First-principles data

In3Ga2AlSb6 in Pm, As substituting for Sb (next to 1 Ga and 3 In), 1 in 12; HSEsol; calculated largest spacing between adjacent energy levels near the Fermi level: 0.569 eV; calculated occupied-unoccupied gap: 0.569 eV
Mg4In3Ga2 in C2/m; GGA-PBEsol; heat of formation: -0.10 eV/atom
Sc6InAl5 in Immm, neutral Sc vacancy (next to 7 Al, 1 In and 6 Sc), 24-atom cell, from the pure elements; PET-OMAD-S (machine-learned potential); energy of formation: 1.25 eV
Sr3SiO in Imma; r²SCAN; directionally averaged hole effective mass (harmonic mean): 0.138 m₀
CoMgZr in Cmcm, neutral vacancy on the Co sublattice (VCo), 36-atom simulation cell, with respect to the elemental phases; GGA-PBEsol; energy of formation: 1.20 eV
Ge3SSnTe3 in Pm; SevenNet-l3i5 (machine-learned potential); atomic volume: 28.5 Å3/atom
CrS2 in R3m, sheet, number of layers: 1; HISS; calculated bandgap energy: 1.14 eV
NiTa in P4/nmm, (001) facet, film 5.8 angstroms in thickness; r²SCAN; density of states within about 0.2 eV of the Fermi energy: 1.477 states/eV per atom
InNi6Sb in P4/mmm, neutral Sb-on-Ni antisite (SbNi) (next to 8 Ni and 4 Sb), 32-atom supercell; LDA (remark: doubtful: the average over energy may be far from the value at the Fermi level itself, and can even change the other way); density of states within about 0.4 eV of the Fermi energy: 0.649 states/eV per atom
Al4Co5In in P4/mmm, (101) facet, film 11.1 angstroms in thickness; PET-OMat-S (machine-learned potential); γ_surf: 2.23 J m⁻²
Ca2GaSi in Amm2, (010) surface, 4.4 Å film; vdW-DF-cx; calculated bandgap energy: 0.00 eV
HfMo2S6 in P-31m; LDA; density of states within about 0.4 eV of the Fermi energy: 0.539 states/eV per atom
Mg5Ag6Al in C2/m, Mn substituting for Mg (site 3 of 3), 1 in 10; r²SCAN; density of states within about 0.4 eV of the Fermi energy: 0.278 states/eV per atom; spin polarisation in the vicinity of the Fermi level: -9.33 %; M_tot per cell: 4.551 μ_B; maximum site-projected spin moment: 4.433 μ_B
HfO8Sr4Ti in Cmmm; r²SCAN; excess enthalpy over a mechanical mixture of I4/mmm Sr2TiO4 and I4/mmm Sr2HfO4: 3.555 meV atom⁻¹
AgTaSe2S in Cmc21; GGA-PBEsol; excess enthalpy over a mechanical mixture of Cmcm AgTaS3 and Cmcm AgTaSe3: 10.19 meV atom⁻¹
Cd3Hg2S4Se in I-4m2; GGA-PBEsol (remark: without LO-TO splitting); highest Γ-point phonon frequency: 279 1/cm
Ag2SSnTe2 in Cmc21, (100) facet, film 19.9 angstroms in thickness; PET-OMat-S (machine-learned potential); γ_surf: 0.08 J m⁻²
Ga4Al4ON7 in R3m, middle pair; r²SCAN; calculated largest spacing between adjacent energy levels near the Fermi level: 2.330 eV; calculated occupied-unoccupied gap: 0.000 eV
Hf2PZnZr in Cmc21; HSE; density of states within about 0.4 eV of the Fermi energy: 0.538 states/eV per atom
Al6AsN2P3 in Cm, Pb substitutional on Al (PbAl) (site 6 of 6), 1 of 18 replaced; r²SCAN; calculated largest spacing between adjacent energy levels near the Fermi level: 0.294 eV; calculated occupied-unoccupied gap: 0.000 eV
GaN4Sc2Y in Pm, Mg substitutional on Sc (MgSc) (site 2 of 2), 1 of 8 replaced; r²SCAN; substitution energy: 3.75 eV
15R-SZn, Nb substitutional on Zn (NbZn) (site 4 of 5), 20% Nb-doped; B3PW91 (remark: doubtful: the moment doesn't fit the electron count, so bands are partly filled on this k-mesh); calculated largest spacing between adjacent energy levels near the Fermi level: 0.959 eV; calculated occupied-unoccupied gap: 0.000 eV; M_tot per cell: 1.117 μ_B; maximum site-projected spin moment: 0.646 μ_B [lab value: undoped SZn (phase not stated): band gap = 3.68 eV (300 K)]
CuGaHg2Se4 in I-42m, Na substitutional on Hg (NaHg), 1 of 8 replaced; r²SCAN; lattice parameter a: 5.784 Å; c-axis length: 12.18 Å; mean dopant-site bond length (CN = 4): 2.726 Å; ΔV_atom/V_atom: -0.033 %
MgTe, (010) film, thickness of about 14 Å, with substitution of the outermost Te by S; LDA; electron affinity (EA): 3.94 eV
As2Au2Cs2KNa in Pm; MGGAC; calculated bandgap energy: 1.43 eV
Hf2Nb2Zn in I4/mmm; PET-OMAD-S (machine-learned potential); atomic volume: 18.3 Å3/atom
half-Heusler AsIrTi, Ge substitutional on As (GeAs), 1 of 16 replaced; r2SCAN-L; calculated largest spacing between adjacent energy levels near the Fermi level: 1.036 eV; calculated occupied-unoccupied gap: 0.000 eV
HfS6Zr2 in P-3m1, (11-20) facet, film 4.7 angstroms in thickness; GGA-PBEsol; E_vac − E_VBM: 5.07 eV
BaCu2In in P63/mmc, (10-10) facet, film 11.7 angstroms in thickness; MACE-MPA-0 (machine-learned potential); γ_surf: 0.72 J m⁻²
BiIn2Te in Cmcm, (001) facet, film 12.3 angstroms in thickness; WC (remark: doubtful); density of states within about 0.2 eV of the Fermi energy: 0.209 states/eV per atom
PbSn2Te3 in Immm, (010) facet, film 12.7 angstroms in thickness; SCAN+rVV10; electron affinity (EA): 3.63 eV
AlCuPtTi in F-43m; GGA-PBEsol; density of states within about 0.2 eV of the Fermi energy: 0.401 states/eV per atom; mean Fermi velocity ⟨vF⟩: 2.645 10⁵ m/s; GH: 44.22 GPa; Young's modulus (Voigt–Reuss–Hill average): 122.6 GPa; elastic modulus C11: 195.0 GPa; elastic modulus C12: 172.0 GPa